formula; system; functional; remark; result
*CH3C(C)CHC(C)CH2 → *CH3C(C)CHC(C)CH + *H over Ru(0001); -; harmonic transition-state theory on r2SCAN+rVV10//rev-vdW-DF2; the same calculation in rev-vdW-DF2 missed its lab check on barriers; "log10 of the forward rate constant in s⁻¹ (200 °C) 6.5; log10 of the forward rate constant in s⁻¹ (300 °C) 7.7; log10 of the forward rate constant in s⁻¹ (400 °C) 8.5; log10 of the backward rate constant in s⁻¹ (300 °C, per site at unit coverages) 8.2"
cleavage of a bond to H in SiH3OCH(CH2N(CH3)2)(CH3)* forming SiH2OCH(CH2N(CH3)2)(CH3)* and H* on NiSi(111) terminated by a mixed Ni/Si layer; -; harmonic transition-state theory on RPBE//rev-vdW-DF2; "the saddle has no imaginary mode on a rigid slab; it probably has a faster way to split; DFT didn't follow the whole path; the reactant is unbound in this method, so this means little"; "log10 of the forward rate constant in s⁻¹ (200 °C) 6.0; log10 of the forward rate constant in s⁻¹ (300 °C) 7.2; log10 of the forward rate constant in s⁻¹ (400 °C) 8.0"
the reaction SiH3CH3* → CH3* + SiH3* on Si-terminated tetragonal MoSi2(112); -; harmonic transition-state theory on r2SCAN+rVV10//rev-vdW-DF2; "the same calculation in rev-vdW-DF2 missed its lab check on barriers; the surface itself rearranges"; "log10 of the forward rate constant in s⁻¹ (200 °C) -1.9; log10 of the forward rate constant in s⁻¹ (300 °C) 0.4; log10 of the forward rate constant in s⁻¹ (400 °C) 2.0; log10 of the backward rate constant in s⁻¹ (300 °C, per site at unit coverages) -9.9; log10 of the reaction probability per collision from the gas (300 °C) -11.8"
dissociation of adsorbed SiHN(CH3)2 into adsorbed SiN(CH3)2 and an adsorbed H atom on Si-terminated IrSi(011) (axes b < a < c); -; harmonic transition-state theory on RPBE//rev-vdW-DF2; the saddle has no imaginary mode on a rigid slab; "log10 of the forward rate constant in s⁻¹ (200 °C) 6.5; log10 of the forward rate constant in s⁻¹ (300 °C) 7.8; log10 of the forward rate constant in s⁻¹ (400 °C) 8.8; log10 of the backward rate constant in s⁻¹ (300 °C, per site at unit coverages) 11.2"
reaction TiCp(NH)Cl* → TiCp(NH)* + Cl* on N/Ti-terminated TiN(100); -; harmonic transition-state theory on RPBE//rev-vdW-DF2; -; "log10 of the forward rate constant in s⁻¹ (200 °C) 2.9; log10 of the forward rate constant in s⁻¹ (300 °C) 4.7; log10 of the forward rate constant in s⁻¹ (400 °C) 5.9; log10 of the backward rate constant in s⁻¹ (300 °C, per site at unit coverages) 8.6"
dissociation of adsorbed CHCHCHCHCH into adsorbed CHCHCCHCH and an adsorbed H atom on Si-terminated PtSi(011) (axes b < a < c); -; harmonic transition-state theory on rev-vdW-DF2; this method missed its lab check on barriers; "log10 of the forward rate constant in s⁻¹ (200 °C) 4.9; log10 of the forward rate constant in s⁻¹ (300 °C) 6.2; log10 of the forward rate constant in s⁻¹ (400 °C) 7.1; log10 of the backward rate constant in s⁻¹ (300 °C, per site at unit coverages) 5.9"
surface reaction CCHCHCHC_ads → CCHCHCC_ads + H_ads on CoAl(110), Al/Co termination; -; harmonic transition-state theory on r2SCAN+rVV10//rev-vdW-DF2; "the same calculation in rev-vdW-DF2 missed its lab check on barriers; the energy of spin polarization is rev-vdW-DF2's; the slab's lower magnetic state isn't used"; "log10 of the forward rate constant in s⁻¹ (200 °C) -4.2; log10 of the forward rate constant in s⁻¹ (300 °C) -1.1; log10 of the forward rate constant in s⁻¹ (400 °C) 1.0"
the reaction cyclo[C(CHCH)CHCHCHCH]* → cyclo[C(CHCH)CCHCHCH]* + H* on Rh(211); -; harmonic transition-state theory on rev-vdW-DF2; this method missed its lab check on barriers; "log10 of the forward rate constant in s⁻¹ (200 °C) 9.0; log10 of the forward rate constant in s⁻¹ (300 °C) 9.8; log10 of the forward rate constant in s⁻¹ (400 °C) 10.3; log10 of the backward rate constant in s⁻¹ (300 °C, per site at unit coverages) 7.2"
the reaction cyclo[C(CHCH3)CHCHCHCH]* + O* → cyclo[C(CHCH2)CHCHCHCH]* + OH* on Ni(111); -; harmonic transition-state theory on r2SCAN+rVV10//rev-vdW-DF2; the same calculation in rev-vdW-DF2 missed its lab check on barriers; "log10 of the forward rate constant in s⁻¹ (200 °C, per site at unit coverages) 5.2; log10 of the forward rate constant in s⁻¹ (300 °C, per site at unit coverages) 6.5; log10 of the forward rate constant in s⁻¹ (400 °C, per site at unit coverages) 7.5; log10 of the backward rate constant in s⁻¹ (300 °C, per site at unit coverages) 3.0"
MoNF* + H* → MoN* + HF* on the Mo/N-terminated β-Mo2N(001) surface; -; harmonic transition-state theory on rev-vdW-DF2; "this method missed its lab check on barriers; the saddle is only one stage's, and another may be higher; DFT didn't follow the whole path"; "log10 of the forward rate constant in s⁻¹ (200 °C, per site at unit coverages) -10.8; log10 of the forward rate constant in s⁻¹ (300 °C, per site at unit coverages) -6.5; log10 of the forward rate constant in s⁻¹ (400 °C, per site at unit coverages) -3.6; log10 of the backward rate constant in s⁻¹ (300 °C, per site at unit coverages) 12.5"
the reaction Mo((CH3)3CN)2* → Mo(CH3C(CH2)(CH3)N)((CH3)3CN)* + H* on Si-terminated Mo3Si(110); -; harmonic transition-state theory on rev-vdW-DF2; this method missed its lab check on barriers; "log10 of the forward rate constant in s⁻¹ (200 °C) 3.2; log10 of the forward rate constant in s⁻¹ (300 °C) 4.8; log10 of the forward rate constant in s⁻¹ (400 °C) 6.0; log10 of the backward rate constant in s⁻¹ (300 °C, per site at unit coverages) 8.9"
reaction Mo(cyclo[C(CHCH3)CHCHCHCHCH])(PhEt)* → Mo(PhEt)* + cyclo[C(CHCH3)CHCHCHCHCH]* on Mo(110); PhEt: ethylbenzene; harmonic transition-state theory on RPBE//rev-vdW-DF2; the barrier may be far too high, as the path may not begin at the reactant's lowest pose; "log10 of the forward rate constant in s⁻¹ (200 °C) 11.6; log10 of the forward rate constant in s⁻¹ (300 °C) 12.0; log10 of the forward rate constant in s⁻¹ (400 °C) 12.2; log10 of the backward rate constant in s⁻¹ (300 °C, per site at unit coverages) 6.1"
surface reaction Al(CH3CH(CH2)CH3)3F(ads) → Al(CH3CH(CH2)CH3)2F(ads) + CH3CH(CH2)CH3(ads) on aluminum-terminated Al3Ta(110); -; harmonic transition-state theory on optB88-vdW//rev-vdW-DF2; "the same calculation in rev-vdW-DF2 missed its lab check on barriers; the barrier may be too low, as DFT didn't follow the whole path"; "log10 of the forward rate constant in s⁻¹ (200 °C) 5.2; log10 of the forward rate constant in s⁻¹ (300 °C) 6.5; log10 of the forward rate constant in s⁻¹ (400 °C) 7.4; log10 of the backward rate constant in s⁻¹ (300 °C, per site at unit coverages) 4.6"
the reaction CCN* → C2* + N* on Si-terminated MnP-type RhSi(011) (axes b < a < c); -; harmonic transition-state theory on rev-vdW-DF2; this method missed its lab check on barriers; "log10 of the forward rate constant in s⁻¹ (200 °C) -12.9; log10 of the forward rate constant in s⁻¹ (300 °C) -8.4; log10 of the forward rate constant in s⁻¹ (400 °C) -5.2; log10 of the backward rate constant in s⁻¹ (300 °C, per site at unit coverages) 2.8"
fluorine transfer from adsorbed Al(CH3CH(CH2)CH3)F to the Al-terminated Al3Ti(110) surface leaving adsorbed Al(CH3CH(CH2)CH3); -; harmonic transition-state theory on RPBE//rev-vdW-DF2; -; "log10 of the forward rate constant in s⁻¹ (200 °C) 7.4; log10 of the forward rate constant in s⁻¹ (300 °C) 8.4; log10 of the forward rate constant in s⁻¹ (400 °C) 9.1; log10 of the backward rate constant in s⁻¹ (300 °C, per site at unit coverages) 11.5"
*CH3C(CH)CH2 → *CH3C(CH)CH + *H over W(110); -; harmonic transition-state theory on r2SCAN+rVV10//rev-vdW-DF2; the same calculation in rev-vdW-DF2 missed its lab check on barriers; "log10 of the forward rate constant in s⁻¹ (200 °C) 11.3; log10 of the forward rate constant in s⁻¹ (300 °C) 11.7; log10 of the forward rate constant in s⁻¹ (400 °C) 12.0; log10 of the backward rate constant in s⁻¹ (300 °C, per site at unit coverages) 4.9"